Crystal, Symmetry, System, Method, Remark, Result, measured
YHfGe, P4/nmm, -, GGA-PBEsol, -, DOS within ~0.2 eV of EF 0.814 states/eV per atom; arithmetic mean of the Voigt and Reuss shear moduli 47.59 GPa; modulus of elasticity (Hill average) 121.8 GPa; elastic constant C11 137.8 GPa; elastic constant C12 82.84 GPa; elastic constant C13 51.61 GPa, -
WNi, Pmma, -, BLYP, -, DOS within ~0.2 eV of EF 0.809 states/eV per atom; Fermi velocity averaged over the Fermi surface 3.607 10⁵ m/s, -
C15 YbCo2, -, ε_biax = +3% in the (001) plane, r²SCAN, -, DOS within ~0.2 eV of EF 1.540 states/eV per atom; electron spin polarization in an energy window around EF -81.56 %; maximum spin magnetic moment on a single atom 1.729 μB; E_strained − E_unstrained -1.995 meV/atom; half-trace of the in-plane stress tensor (compression negative) 1.011 GPa, -
MoMnAl, I4mm, -, HSE, -, DOS within ~0.2 eV of EF 0.328 states/eV per atom; Fermi velocity averaged over the Fermi surface 4.100 10⁵ m/s; arithmetic mean of the Voigt and Reuss shear moduli 125.3 GPa; modulus of elasticity (Hill average) 314.2 GPa; elastic constant C11 391.2 GPa; elastic constant C12 108.3 GPa, -
2H-niobium diselenide, -, shear strain of +4.5% between the [1-100] and [0001] directions, r²SCAN+D3(BJ), -, DOS within ~0.2 eV of EF 0.925 states/eV per atom; E_strained − E_unstrained 0.941 meV/atom; τ 0.251 GPa, -
L12 TaCo3, -, ε_biax = +1.5% in the (001) plane, SCAN, -, DOS within ~0.2 eV of EF 0.653 states/eV per atom; Fermi velocity averaged over the Fermi surface 3.049 10⁵ m/s; E_strained − E_unstrained 7.058 meV/atom; half-trace of the in-plane stress tensor (compression negative) 6.255 GPa, -
BaPdHgIn, R3m, -, GGA-PBEsol, -, DOS within ~0.2 eV of EF 0.594 states/eV per atom; Fermi velocity averaged over the Fermi surface 4.723 10⁵ m/s, -
YScPdCu, Amm2, -, LDA, -, DOS within ~0.2 eV of EF 0.721 states/eV per atom; Fermi velocity averaged over the Fermi surface 3.626 10⁵ m/s, -
Hf2SnN, R-3m, using the Ti2SnN cell parameters, GGA-PBEsol, -, DOS within ~0.2 eV of EF 0.384 states/eV per atom; Fermi velocity averaged over the Fermi surface 6.825 10⁵ m/s, -
SrCa2LaRu, P4/mmm, -, MS-B86bl, -, DOS within ~0.2 eV of EF 0.889 states/eV per atom, -
NbW3Al4, Pm, -, r²SCAN, -, DOS within ~0.2 eV of EF 0.431 states/eV per atom, -
Sc2Ag3, I4/mmm, at 5 GPa, r²SCAN, -, DOS within ~0.2 eV of EF 0.596 states/eV per atom, -
MnIrCoGe, F-43m, P = 12 GPa, LDA, -, DOS within ~0.2 eV of EF 0.575 states/eV per atom; Fermi velocity averaged over the Fermi surface 3.121 10⁵ m/s; electron spin polarization in an energy window around EF -12.50 %; maximum spin magnetic moment on a single atom 3.156 μB, -
AgCu, Pm-3m, -, LAK, -, DOS within ~0.2 eV of EF 0.298 states/eV per atom, -
BAl3Sb4, R3m, -, r²SCAN, -, DOS within ~0.2 eV of EF 0.030 states/eV per atom, -
tetragonal perovskite SRO, I4/mcm, "ε_[001] = +1%, uniaxial", r²SCAN, -, DOS within ~0.2 eV of EF 0.256 states/eV per atom; electron spin polarization in an energy window around EF -87.95 %; maximum spin magnetic moment on a single atom 1.249 μB; E_strained − E_unstrained 0.936 meV/atom; axial stress under uniaxial loading (tensile positive) 2.518 GPa, "unstrained SrRuO3 (perovskite, Pnma): ordered moment 1.4 μB (for Ru, neutron diffraction)"
BaNiRhP2, I-4m2, -, LDA, -, DOS within ~0.2 eV of EF 0.843 states/eV per atom, -
Fe2Co, I4/mmm, P = 4 GPa, LDA, -, DOS within ~0.2 eV of EF 0.673 states/eV per atom; Fermi velocity averaged over the Fermi surface 3.938 10⁵ m/s; electron spin polarization in an energy window around EF -42.66 %; maximum spin magnetic moment on a single atom 2.564 μB, -
VRhGa, I4mm, -, r²SCAN+rVV10, -, DOS within ~0.2 eV of EF 0.741 states/eV per atom; Fermi velocity averaged over the Fermi surface 2.978 10⁵ m/s; orientationally averaged unscreened plasma frequency 4.000 eV; unscreened plasma energy in the basal plane 3.463 eV; intraband plasma energy for polarisation parallel to the c axis 4.902 eV; orientationally averaged ρλ figure of merit 10.95 10⁻¹⁶ Ω m², -
MnNiPdSe6, P312, -, rVV10, not the ground state, DOS within ~0.2 eV of EF 0.416 states/eV per atom; electron spin polarization in an energy window around EF 0.03 %; arithmetic mean of the Voigt and Reuss shear moduli 22.29 GPa; modulus of elasticity (Hill average) 58.82 GPa; elastic constant C11 125.0 GPa; elastic constant C12 44.90 GPa, -
W3VC2N2, R-3m, -, HISS, -, DOS within ~0.2 eV of EF 0.494 states/eV per atom, -
VAu, Pmma, -, LDA, -, DOS within ~0.2 eV of EF 1.056 states/eV per atom; Fermi velocity averaged over the Fermi surface 2.647 10⁵ m/s; arithmetic mean of the Voigt and Reuss shear moduli 52.63 GPa; modulus of elasticity (Hill average) 146.2 GPa; Poisson's ratio (Voigt–Reuss–Hill average) 0.389; longitudinal sound velocity vl (polycrystalline) 4.523 km/s, -
In4N2AsSb, Pmm2, -, vdW-DF, -, DOS within ~0.2 eV of EF 0.226 states/eV per atom, -
NbSi, Cmcm, using the ZrSi cell parameters, GGA-PBEsol, -, DOS within ~0.2 eV of EF 0.644 states/eV per atom; Fermi velocity averaged over the Fermi surface 4.553 10⁵ m/s, -
TiNbCN, P4/mmm, using the ZrNbCN cell parameters, LDA, -, DOS within ~0.2 eV of EF 0.427 states/eV per atom; Fermi velocity averaged over the Fermi surface 6.594 10⁵ m/s, -
MgYPt2Al2, P-3m1, -, rev-vdW-DF2, -, DOS within ~0.2 eV of EF 0.478 states/eV per atom, -
Ta2GaB, R3m, -, GGA-PBEsol, -, DOS within ~0.2 eV of EF 0.310 states/eV per atom; Fermi velocity averaged over the Fermi surface 4.997 10⁵ m/s, -
Mg2GaSn, I4/mmm, on the lattice of Mg2AlSn, HISS+SOC, -, DOS within ~0.2 eV of EF 0.361 states/eV per atom; Fermi velocity averaged over the Fermi surface 14.45 10⁵ m/s, -
MnFe2Pd, I4/mmm, -, r²SCAN, not the ground state, DOS within ~0.2 eV of EF 0.721 states/eV per atom; Fermi velocity averaged over the Fermi surface 4.032 10⁵ m/s; electron spin polarization in an energy window around EF -58.99 %; elastic constant C11 150.0 GPa; elastic constant C12 193.4 GPa; elastic constant C13 107.9 GPa, -
TiRh3, Pm-3m, +3% uniaxial strain along [111], BLYP, -, DOS within ~0.2 eV of EF 1.052 states/eV per atom; Fermi velocity averaged over the Fermi surface 3.685 10⁵ m/s; E_strained − E_unstrained 13.14 meV/atom; axial stress under uniaxial loading (tensile positive) 9.152 GPa, -
VIr2Ga, Fm-3m, -, LDA, -, DOS within ~0.2 eV of EF 1.330 states/eV per atom; Fermi velocity averaged over the Fermi surface 1.676 10⁵ m/s; electron spin polarization in an energy window around EF 46.88 %; maximum spin magnetic moment on a single atom 1.112 μB, -
LaCu2Ga3, P6/mmm, "(10-10) biaxial strain, ε∥ = +1.6%, ε⊥ = 0", GGA-PBEsol, -, DOS within ~0.2 eV of EF 0.313 states/eV per atom; E_strained − E_unstrained 6.111 meV/atom; half-trace of the in-plane stress tensor (compression negative) 3.451 GPa, -